Computed values

[r2SCAN] WRu₂Ir [P4/mmm, tetragonal]: bulk modulus = 352 GPa